Simulation summary

Nb<sub>3</sub>W<sub>3</sub>C<sub>2</sub>N<sub>4</sub> (space group Cm) by r²SCAN → density of states N(E) averaged over approximately E<sub>F</sub> ± 0.4 eV 0.150 states/eV per atom
W<sub>3</sub>SnS<sub>6</sub>Se<sub>2</sub> (space group Pm) by LDA → density of states N(E) averaged over approximately E<sub>F</sub> ± 0.4 eV 0.199 states/eV per atom
Cu<sub>2</sub>PI (space group P-6m2), at 6 GPa by r²SCAN+rVV10 → density of states N(E) averaged over approximately E<sub>F</sub> ± 0.4 eV 0.328 states/eV per atom
Ti<sub>2</sub>VSnSe<sub>8</sub> (space group P-3m1), biaxially strained by -2.4% in the (0001) plane by LDA → density of states N(E) averaged over approximately E<sub>F</sub> ± 0.4 eV 0.447 states/eV per atom, spin polarisation near the Fermi level 13.13 %, maximum local spin moment 0.773 Bohr magnetons
Mn<sub>2</sub>IrNi (space group C2/m) by r²SCAN+rVV10 → density of states N(E) averaged over approximately E<sub>F</sub> ± 0.4 eV 0.778 states/eV per atom, maximum local spin moment 3.282 Bohr magnetons
ordered Ta<sub>0.5</sub>Nb<sub>0.5</sub>WSe<sub>4</sub> (space group Pmm2), (010) biaxial strain, ε<sub>∥</sub> = -3.6%, ε<sub>⊥</sub> = 0 by SCAN → density of states N(E) averaged over approximately E<sub>F</sub> ± 0.4 eV 0.367 states/eV per atom
NbVO4 (space group Cmmm), +2.25% biaxial strain in the (001) plane by GGA-PBEsol (remark: not the ground state; doubtful) → density of states N(E) averaged over approximately E<sub>F</sub> ± 0.4 eV 0.674 states/eV per atom
Hf3Nb3CrN7 (space group Cm) by SCAN → density of states N(E) averaged over approximately E<sub>F</sub> ± 0.4 eV 0.231 states/eV per atom
TlTe (space group I4/mcm), biaxially strained by +2% in the (100) plane by GGA-PBE (remark: doubtful) → density of states N(E) averaged over approximately E<sub>F</sub> ± 0.4 eV 0.286 states/eV per atom, E(ε) − E(0) 3.727 meV per atom
ordered HfW<sub>0.5</sub>Mo<sub>1.5</sub>N<sub>3</sub> (space group P3m1), at 6 GPa by TPSS → density of states N(E) averaged over approximately E<sub>F</sub> ± 0.4 eV 0.387 states/eV per atom
Mo₃ReS₈ (space group P6̄m2) by PBE+D3(BJ) → density of states N(E) averaged over approximately E<sub>F</sub> ± 0.4 eV 0.256 states/eV per atom, spin polarisation near the Fermi level 9.35 %, maximum local spin moment 0.173 Bohr magnetons
GaAl<sub>2</sub>B<sub>3</sub>N<sub>6</sub> (space group P3m1), at 2 GPa by LAK → density of states N(E) averaged over approximately E<sub>F</sub> ± 0.4 eV 0.033 states/eV per atom
Ta9Co2S6 (space group P-62m), +1.5% biaxial strain in the (0001) plane, other dimensions held by RPBE → density of states N(E) averaged over approximately E<sub>F</sub> ± 0.4 eV 0.512 states/eV per atom
Ta<sub>3</sub>MoTe<sub>8</sub> (space group P-6m2) by rev-vdW-DF2 (remark: doubtful) → density of states N(E) averaged over approximately E<sub>F</sub> ± 0.4 eV 0.591 states/eV per atom
Ta<sub>6</sub>CN<sub>2</sub> (space group P312) by rSCAN → density of states N(E) averaged over approximately E<sub>F</sub> ± 0.4 eV 0.289 states/eV per atom
HfZrTiN<sub>3</sub> (space group C2/m) by GGA-PBEsol → density of states N(E) averaged over approximately E<sub>F</sub> ± 0.4 eV 0.370 states/eV per atom, ΔE relative to the Imm2 configuration 0.087 meV per atom